First-principles data

According to HSE06 on r2SCAN geometries, an O atom (neighbours Zn at 1.85 Å (which has 3 O), In at 2.10 Å (4 O), Ga at 2.14 Å (5 O), In at 2.19 Å (6 O); 2.54 Å from the defect) at an O vacancy with one H 2.8 Å away (charge 0; as H on metal; the missing O was bonded to 1 Ga and 3 Zn; the metals nearest to the vacant site are Zn at 1.9 Å, In at 2.2 Å, Zn at 2.6 Å, Zn at 2.7 Å and Zn at 3.1 Å) in InGaZnO4 quenched into the amorphous state at 3 K ps⁻¹ (remark: a learned potential made the glass; it may ionize in a larger cell; this form is never the stable one in HSE06) has a net s spin on the atom (in its PAW sphere) of 0.006 electrons and a net p spin on the atom (in its PAW sphere) of 0.042 electrons.
At the r2SCAN meta-GGA level, an In atom (neighbours O at 2.11, 2.12, 2.16 and 2.21 Å; H at 1.92 Å; nearest metal Zn at 2.99 Å; 1.92 Å from the defect) at an O vacancy holding one H (charge 0; as H on metal; the missing O was bonded to 1 In, 1 Ga and 1 Zn; nearest metals In at 2.0 Å, Zn at 2.2 Å, Ga at 2.4 Å, Zn at 3.1 Å and Zn at 3.2 Å) in non-crystalline In–Ga–Zn oxide with [In]:[Ga]:[Zn] = 1:1:2 (remark: a learned potential made the glass; it may ionize in a larger cell; this form is never the stable one in HSE06) shows a net s spin on the atom (in its PAW sphere) of 0.052 electrons, a net p spin on the atom (in its PAW sphere) of 0.030 electrons and a net d spin on the atom (in its PAW sphere) of 0.005 electrons.